Simulation summary

* amorphous SiBCN with 8% H (modelled as Si28B24N54C8H10), reaction B-N + H2 → B-H + H-N of one molecule with one B-N bond, at one 1.46 Å bond picked for a low transition state, with the attacked B bonded to 1 N and 2 C, and the leaving N to 1 B and 2 Si at angles of 98° and 130° to the bond: r2SCAN on r2SCAN+rVV10 geometries (remark: barely checked against measurements; the glass is a bond-switching model; this glass's gap and easiest reactions may be those of defects; probably about 0.2 eV too low, to judge by coupled cluster on molecules; the attacked bond doesn't fully break) TS energy (relative to the isolated molecule and bare glass) 1.10 eV, activation barrier ΔE‡ referenced to the molecule's most stable precursor state at the bond 1.16 eV
* a-Si₃N₄ surface bearing 4.3 NH₂ groups and 4.3 NH groups per nm², reaction [CHO2]* + Ru(tmm)(CO)3 → [CHO2]Ru(tmm)(CO)2* + CO (Ru(tmm)(CO)3 = tricarbonyl(trimethylenemethane)ruthenium) at a full inhibitor layer of HCOOH (bound by HCOOH + NH2* → CHO2* + NH3; 4.3 per nm²), less one molecule per cell,, slab cell with a surface area of 1.16 nm²: ωB97M-V//r2SCAN+rVV10 (remark: not checked against measurements; its edge-sharing tetrahedra may be unusually reactive; one patch of a glass that a learned potential made; the slab has a lower form) saddle-point energy relative to the isolated reactants 0.90 eV, Ea from the adsorbed state 1.59 eV, adsorbed-product state energy with respect to the isolated reactants 0.27 eV, overall energy change of reaction from isolated reactants to isolated products 0.52 eV
* amorphous Al₂O₃ surface bearing 7.2 OH groups per nm², reaction [C6H4N3]* + MoCl5 → Cl* + [C6H4N3]MoCl4 at a full inhibitor layer of benzotriazole (bound by benzotriazole + OH* → C6H4N3* + H2O; 3.6 per nm²), slab cell with a surface area of 1.11 nm²: optB88-vdW//r2SCAN+rVV10 (remark: not checked against measurements; from a constrained structure, not a true saddle; one patch of a glass that a learned potential made; the slab has a lower form) saddle-point energy relative to the isolated reactants 1.41 eV, Ea from the adsorbed state 2.16 eV
* amorphous HfO₂ surface bearing 6.7 OH groups per nm², reaction O-H* + HfCp(NMe2)3 → O-Hf(C5H5)(NMe2)2* + HNMe2 (HfCp(NMe2)3 = (cyclopentadienyl)tris(dimethylamido)hafnium) at a full inhibitor layer of butyltrihydroxysilane (bound by Si(nBu)(OH)3 + OH* → SiC4H11O3* + H2O; 4.2 per nm²), less one molecule per cell,, slab cell with a surface area of 1.19 nm²: r2SCAN+rVV10 (remark: not checked against measurements; a lower path may exist; from a constrained structure, not a true saddle; one patch of a glass that a learned potential made; the reference layer relaxed to a lower form) saddle-point energy relative to the isolated reactants 3.51 eV, Ea from the adsorbed state 4.44 eV, TS energy on the inhibited surface relative to that on the uninhibited surface, each at its best site 5.24 eV
* methylated amorphous SiO2 (a model of SiOCH), with 2.8 Si-CH3 and 1.4 OH per nm², reaction C-H* + RuO4 → C-(RuO4·H)* at a full inhibitor layer of (dimethylamino)trimethylsilane (bound by SiMe3(NMe2) + H* → SiC3H9* + C2H7N; 0.7 per nm²), 1.45 nm² cell: ωB97M-V//r2SCAN+rVV10 (remark: not checked against measurements; its electronic state is in doubt; one patch of a glass that a learned potential made; the slab may have a lower form) saddle-point energy relative to the isolated reactants 0.80 eV, Ea from the adsorbed state 1.38 eV, TS energy on the inhibited surface relative to that on the uninhibited surface, each at its best site 0.01 eV
* bare Mo(110), reaction [O]* + MoCl5 → Cl* + [O]MoCl4 at a full inhibitor layer of butanoic acid (bound by nPrCOOH → C4H7O* + O* + ½ H2; 3.9 per nm²), 1.54 nm² cell: r2SCAN+rVV10 (remark: not checked against measurements) saddle-point energy relative to the isolated reactants -0.70 eV, adsorbed-product state energy with respect to the isolated reactants -1.46 eV, overall energy change of reaction from isolated reactants to isolated products 0.13 eV
* amorphous MoO₃ with 4.1 × 10¹⁴ OH/cm² (model of Mo native oxide), reaction Mo(NtBu)2(NMe2)2 → Mo(NtBu)2(NMe2)* + NMe2* (Mo(NtBu)2(NMe2)2 = bis(tert-butylimido)bis(dimethylamido)molybdenum), slab cell with a surface area of 1.46 nm²: r2SCAN+rVV10 (remark: this method missed its lab check on barriers; from a constrained structure, not a true saddle; one patch of a glass that a learned potential made) saddle-point energy relative to the isolated reactants -0.82 eV
* amorphous SiOCN with 11% H (modelled as Si40O40N18C10H14), reaction Si-N + H2 → Si-H + H-N of one molecule with one Si-N bond, at one 1.74 Å bond picked for a low transition state, with the attacked Si bonded to 1 O, 1 N and 2 C, and the leaving N to 1 H and 2 Si at angles of 113° and 121° to the bond: r2SCAN on r2SCAN+rVV10 geometries (remark: barely checked against measurements; the glass is a bond-switching model; probably about 0.2 eV too low, to judge by coupled cluster on molecules; the highest of 2 saddles) TS energy (relative to the isolated molecule and bare glass) 1.86 eV, activation barrier ΔE‡ referenced to the molecule's most stable precursor state at the bond 1.90 eV
* bare Cu(111), reaction RuO4 → RuO4* (between the inhibitors) at a full inhibitor layer of aniline (bound by aniline → C6H6N* + ½ H2; 5.4 per nm²), less one molecule per cell,, 1.48 nm² cell: optB88-vdW//r2SCAN+rVV10 (remark: not checked against measurements; the top may be a constrained point on the way into the layer) saddle-point energy relative to the isolated reactants 0.39 eV
* clean ruthenium (0001) surface, reaction [C2H3O2]* + Ti(NMe2)4 → NMe2* + [C2H3O2]Ti(NMe2)3* (Ti(NMe2)4 = tetrakis(dimethylamido)titanium) at a full inhibitor layer of acetic acid (bound by AcOH → C2H3O2* + ½ H2; 7.6 per nm²), less one molecule per cell,, slab cell with a surface area of 1.57 nm²: rev-vdW-DF2//r2SCAN+rVV10 (remark: not checked against measurements) saddle-point energy relative to the isolated reactants 2.04 eV, Ea from the adsorbed state 2.52 eV
* bare NiAl(110), reaction [C6H6N]* + MoCl5 → Cl* + [C6H6N]MoCl4 at a full inhibitor layer of aniline (bound by aniline → C6H6N* + ½ H2; 4.3 per nm²), 0.92 nm² cell: optB88-vdW//r2SCAN+rVV10 (remark: not checked against measurements; a lower path may exist; from a constrained structure, not a true saddle; the top may be a constrained point on the way into the layer) saddle-point energy relative to the isolated reactants 1.07 eV
* clean tungsten (110) surface, reaction [C4H10O3P]H* + HfCl4 → [C4H10O3P]HfCl3* + HCl at a full inhibitor layer of butylphosphonic acid (bound by BuPO3H2 → PC4H10O3* + ½ H2; 5.4 per nm²), slab cell with a surface area of 1.48 nm²: r2SCAN+rVV10 (remark: not checked against measurements; from a constrained structure, not a true saddle) saddle-point energy relative to the isolated reactants 2.63 eV, Ea from the adsorbed state 3.09 eV
* amorphous WO₃ with an OH density of 4.1 nm⁻², as a model of native W oxide, reaction O-H* + Ru(tmm)(CO)3 → O-Ru(CO)3(tmm·H)* (Ru(tmm)(CO)3 = tricarbonyl(trimethylenemethane)ruthenium) at a full inhibitor layer of acetic acid (bound by AcOH + OH* → C2H3O2* + H2O; 3.4 per nm²), slab cell with a surface area of 1.46 nm²: HSE06-D3(BJ)//r2SCAN+rVV10 (remark: not checked against measurements; an unconfirmed saddle; one patch of a glass that a learned potential made) saddle-point energy relative to the isolated reactants 0.85 eV, Ea from the adsorbed state 1.72 eV, TS energy on the inhibited surface relative to that on the uninhibited surface, each at its best site 0.67 eV
* pristine C54-TiSi₂(001), reaction [C6H6N]* + MoCl5 → Cl* + [C6H6N]MoCl4 at a full inhibitor layer of aniline (bound by aniline → C6H6N* + H*; 4.5 per nm²), slab cell with a surface area of 1.57 nm²: r2SCAN+rVV10 (remark: not checked against measurements; from a constrained structure, not a true saddle; the slab has a lower form) saddle-point energy relative to the isolated reactants 0.74 eV
* hydroxylated monoclinic ZrO2(-111), with 4.5 bridging OH per nm², reaction OH* + aniline → NHPh* + H2O, 1.33 nm² cell: rev-vdW-DF2//r2SCAN+rVV10 (remark: r2SCAN+rVV10 missed its lab check on barriers) saddle-point energy relative to the isolated reactants -0.97 eV
* phosphosilicate glass with one P to eight Si (modelled as Si32P4O74), reaction P-O + NH3 → P-NH2 + H-O of one molecule with one P-O bond, mean over 3 typical bonds: r2SCAN+rVV10 (remark: barely checked against measurements; the glass is a bond-switching model; probably about 0.2 eV too low, to judge by coupled cluster on molecules; at some sites a higher saddle may lie on the way; at some sites the H passes by way of another atom) TS energy (relative to the isolated molecule and bare glass) 1.45 eV